We ran r2SCAN with HSE06 band edges on Rh_{Be} in wurtzite BeO [P63mc] (chemical potentials referenced to the elemental phases) (remark: not checked against measurements) and found that its ΔH_f (E_F = E_VBM + E_g/2) is 9.07 eV and its preferred defect charge q with the electron chemical potential at mid-gap is 0.00 e.

We ran r2SCAN+rVV10 on one Kr atom in Al3O3N (amorphous) (at the saddle point of the hop through one cell's limiting aperture, centered 1.16 Å from the closest atom of the undeformed glass, nearest contact Kr–Al 2.45 Å) (remark: a learned potential made the glass; bonds of the glass change; the gas only turns or shifts at the saddle; a lower path may be missing) and found that its ω_harm of the guest (highest mode, fixed host) is 230 1/cm and its harmonic vibrational frequency of the guest's 2nd highest mode with the glass atoms frozen is 140 1/cm.

We ran PBEsol on the (557) surface plane of Co [Fm-3m] (vicinal to (111), no surface reconstruction) (remark: not checked against measurements) and found that its work function φ is 4.90 eV. In experiments on Co (fcc, Fm-3m), the work function is 5 eV.

When the reaction of adsorbed AlH3I with adsorbed ZrI3 to adsorbed ZrHI3 and adsorbed AlH2I on Al-terminated D0₂₃-ZrAl3(110) is calculated with rev-vdW-DF2, the breaking Al-H bond distance at the TS is 2.22 Å, the TS H···Zr distance (bond formation) is 3.07 Å, the magnitude of the imaginary frequency at the transition state in the rigid-slab approximation is 526 1/cm, the net Bader charge on the adsorbate in the activated complex is -2.09 e and the zero-point vibrational energy correction to the forward reaction barrier is -0.03 eV.

We ran r2SCAN on HSE06 geometries on In_{Si}-Ni_{i} in diamond cubic Si [Fd-3m] (charge 0, spin 1/2, about Cs symmetry, nucleus: Ni with 5 Si at 2.27 to 2.37 Å and 1 In at 2.53 Å, part of the defect and with the most spin) (remark: not checked against measurements) and found that its NQCC of ⁶¹Ni is -4.75 MHz.

We ran RPBE at r2SCAN's lattice on Y on Al's site next to interstitial H in wurtzite AlN [P63mc] (charge -1, Cs symmetry, local vibrational mode: the highest of 3, mainly a stretch of Y-H) and found that its vibrational frequency in the harmonic approximation is 1717 1/cm.

We ran PBE0-D3(BJ) on r2SCAN+rVV10 geometries on one triplet O2 molecule in amorphous Ta3N5 (at one cell's lowest site, centred 2.27 Å from the nearest atom of the undisturbed glass, closest contact O to Ta 2.28 Å) (remark: not checked against measurements; a learned potential made the glass; the search can miss sites where the gas takes an electron or reacts; for the intact gas, which may also react with the glass; the gas is partly an ion, which semilocal DFT favours; some of the gas's spin passes to the glass) and found that its ΔE_sol (free gas → dissolved state, negative if exothermic) is 1.18 eV.

We ran HSE06 on V_O near the orthorhombic HfO2(100)/amorphous SiO2 interface (distance into orthorhombic HfO2 from interface 2: 3.0 Å, site with 4 Hf bonds) (remark: one site in one model; a metastable level; this method missed its lab check; includes rebonding) and found that its ε_vert(-1 → -2) − E_VBM(orthorhombic HfO2) is 6.09 eV, its reorganization energy in the final charge state, q = -1 → -2 is 1.00 eV, its ε_vert(-2 → -1) − E_VBM(orthorhombic HfO2) is 4.03 eV, its reorganization energy in the final charge state, q = -2 → -1 is 1.06 eV and its ΔQ between the relaxed geometries of charge states -1 and -2 is 12.3 amu^½ Å.

When the NH3-promoted aqueous hydrolysis of Si(OH)3-H at the Si-H bond (3 extra explicit H2O, [etchant] = 1 M, associative pathway) is calculated with ωB97M-V/C-PCM//B3LYP-D4 (remark: this method missed its lab check; the change with temperature is unreliable), the log10 of the Eyring rate constant per bond (s⁻¹) at 80 °C and 1 M etchant is -0.8.

When on-surface decomposition of Mo(N(CH3)2)4* to Mo(N(CH3)2)3* and N(CH3)2* on Mo(321) with an H coverage of 10.8 per nm² (periodic surface cell of 1.67 square nanometres) is calculated with optB88-vdW//rev-vdW-DF2 (remark: the same calculation in rev-vdW-DF2 missed its lab check on clean surfaces' barriers), the barrier height from the adsorbed reactant to the transition state is 0.28 eV and the saddle-point energy with respect to the gaseous reactant is -2.52 eV.

When an O atom (neighbours Ga at 1.87 Å (which has 5 O), Ga at 1.87 Å (3 O), Ga at 1.88 Å (4 O); 2.77 Å from the defect) at an O vacancy holding one H (charge 0; as H on metal; the missing O was bonded to 2 In and 2 Ga; nearest metals Ga at 1.8 Å, In at 2.0 Å, In at 2.3 Å, Ga at 2.5 Å and Ga at 3.7 Å) in amorphous ternary oxide containing indium and gallium in a mole ratio of 1 to 2 is calculated with LAK on r2SCAN geometries (remark: a learned potential made the glass; it may ionize in a larger cell; this form is never the stable one in HSE06), the s-orbital spin population in the atom's PAW sphere is 0.009 electrons and the atomic p spin population (PAW sphere) is 0.048 electrons.

When 2H-MoS2 (P63/mmc) with a substitutional Hf_Mo density of 7.7×10²⁰ cm⁻³ (4.17% of the Mo sublattice) (bulk layered host at its undoped r2SCAN+rVV10 lattice constants, regularly spaced neutral dopants, without spin-orbit effects) is calculated with HSE06 on r2SCAN+rVV10 geometries (remark: not checked against measurements), the energy of the conduction valley at K relative to the band edge in the undoped host is 0.001 eV and the change on doping of the K conduction-band valley energy relative to E_C is 0.030 eV.